Computed values

## Ti2FePtSb2 in I-42d
r2SCAN+SOC results
remark: The undoped crystal's own electrons and holes change the coefficient by 10 μV/K or more up to 10¹⁹ per cm³ at 900 K, and the second set's often at heavier doping and lower temperature too. Those values hang on the gap, and on giving electrons and holes the same relaxation time. HSE06 gives these bands a gap of 1.55 eV
σa/τ (undoped, 600 K): 0.00079 ×10¹⁸ per Ω m s
σa/τ (undoped, 900 K): 0.039 ×10¹⁸ per Ω m s
undoped electrical conductivity over relaxation time along the c axis at 600 K: 0.00054 ×10¹⁸ per Ω m s
undoped electrical conductivity over relaxation time along the c axis at 900 K: 0.022 ×10¹⁸ per Ω m s

## orthorhombic Ba1 Sb2 Zn2 in Pnma
r2SCAN+SOC results
remark: The undoped crystal's own electrons and holes change the coefficient by 10 μV/K or more up to 10¹⁹ per cm³ at 300 K, up to 10²⁰ at 600 K and up to 10²⁰ at 900 K, and the second set's often at heavier doping and lower temperature too. Those values, of which some even have their sign reversed, hang on the overlap, and on giving electrons and holes the same relaxation time. r2SCAN can close a real gap. HSE06 gives these bands a gap of 0.05 eV
undoped electrical conductivity over relaxation time along the c axis at 300 K: 1.1 ×10¹⁸ per Ω m s
undoped electrical conductivity over relaxation time along the c axis at 600 K: 2.4 ×10¹⁸ per Ω m s
undoped electrical conductivity over relaxation time along the c axis at 900 K: 4.2 ×10¹⁸ per Ω m s